## cleavage of the B–O bond in the borosilicate glass model cluster B(OH)2-OSi(OH)3 by aqueous HF, extra explicit waters: 3, etchant: 1 M, mechanism: associative, path: alternative to the lowest found
r²SCAN-D4/SMD//B3LYP-D4 results
remark: this method missed its lab check
Gibbs energy of activation at 25 °C taken as the largest increase from the reactants or any preceding minimum: 41.9 kJ mol⁻¹

## α-SiO2(0001) (quartz) bearing 9.7 geminal Si-OH groups per nm², ordered monolayer of the aminosilane C8H21NSi (O-H* + R-SiMe2(NMe2) → O-SiMe2R* + HNMe2, R = butyl), 2.44 molecules/nm², 2 per cell
rev-vdW-DF2 results
remark: this kind of calculation missed its lab check; such changes were mostly too negative
change in work function after coating, taken as the vacuum-level step with band bending neglected: -0.97 eV

## substitutional F at the O site in a-InGaZnO with In:Ga:Zn = 2:1:3, O site originally coordinated by two Zn at 1.88 and 1.92 Å and one In at 2.04 Å
HISS results
remark: a learned potential made the glass; not checked against measurements; one site in one model
energy of the oxygen vacancy filling reaction with half a molecule of F2 (defect charge 0 unfilled and +1 filled, Fermi level at the conduction band minimum, negative if favoured): -4.30 eV
energy of the oxygen vacancy filling reaction with half a molecule of F2 (defect charge +2 unfilled and +1 filled, Fermi level at the conduction band minimum, negative if favoured): -5.00 eV

## SiBr2I2* → SiBrI2* + Br* on the Si-terminated C54-TiSi2(111) surface
r²SCAN+rVV10//rev-vdW-DF2 results
remark: not checked against measurements
reaction energy relative to isolated adsorbed species, without coadsorbate interactions: -1.03 eV

## the reaction CCH2CH2C* + O* → CCH2CHC* + OH* on Ru(0001)
RPBE//rev-vdW-DF2 results
barrier height from the separately adsorbed reactants: 1.66 eV

## fourth intermediate in the aqueous cleavage of the Ge-O bond of Ge(OH)F2-OGe(OH)3 (a cluster model of GeO2) by water, 3 further explicit waters, in pure water, associative path; at this point: adduct
B3LYP-D4/C-PCM results
germanium–oxygen separation along the bond to the leaving group: 2.108 Å

## an isolated pair of neutral C and Zn atoms, lowest electronic state found, relative to the separate atoms
scalar-relativistic Hartree-Fock results
remark: not checked against measurements
interaction potential at an internuclear distance of 0.9 Å: 44.91 eV
interaction potential at an internuclear distance of 1 Å: 29.46 eV
interaction potential at an internuclear distance of 1.1 Å: 19.63 eV
interaction potential at an internuclear distance of 1.2 Å: 12.63 eV
interaction potential at an internuclear distance of 1.3 Å: 7.749 eV
interaction potential at an internuclear distance of 1.4 Å: 4.445 eV

## wurtzite AlN(0001) capacitor with short-circuited Ag(110) electrodes, 8 cation layers thick, fcc Ag strained to match the film, abrupt interfaces, single domain
r²SCAN+rVV10 results
remark: not checked against measurements; the electrode is strained by up to 7.0%; an electrode reconstructed
polarisation perpendicular to the film for its central atomic structure at E = 0, relative to the h-BN-like layered phase: 131.0 μC cm⁻²
electric displacement field at the center of the film: 127.6 μC cm⁻²
out-of-plane lattice strain in the center of the film relative to bulk under the same in-plane strain: -0.4 %

## Cl substituting for Sc at the coincidence interface of Al3Sc(111) with two sheets of graphene, substituting on the most open Sc site, one solute atom per 0.87 nm², matched at 3:16 surface cells, rotated by 30°, graphene strained by 1.8% and 1.8%
r²SCAN+rVV10 results
remark: not checked against measurements; an idealized interface, with no sites tried inside the graphene; the solute relaxes over 1 Å off that site
energy change on moving the solute from a substitutional site in bulk Al3Sc to the segregation site: -2.76 eV

## zinc-blende InP in F-43m, interstitial P, charge +2, spin 1/2, about C3v symmetry, nucleus: In with 4 P at 2.54 to 2.63 Å, 3.42 Å from the atom with the most spin, mean of 3 alike
HSE06 results
remark: this charge is never the stable one; the isotropic part lacks core polarization
¹¹⁵In isotropic hyperfine constant: 83.2 MHz
axial hyperfine parameter b for indium-115 (with A∥ = a + 2b): 6.44 MHz

## Sn-site Ge in free-standing 1T-SnSe2 single layer
r²SCAN+rVV10 results
remark: a lower bound, as the guest's own compounds aren't counted; not checked against measurements
E_form of the neutral defect, Sn-rich, Ge reference: diamond-structure bulk: 0.96 eV
E_form of the neutral defect, Se-rich, Ge reference: diamond-structure bulk: -0.15 eV

## Si(100)-(2×1):Cl (one Cl on each dimer atom) with 6.8 Cl per nm² replaced by F, removal of one surface atom as SiF4(g), 1.18 nm² surface cell
RPBE//r²SCAN+rVV10 results
remark: not checked against measurements; an upper bound
energy cost of removal at the easiest site found, with any ligands abstracted from the surface: 3.32 eV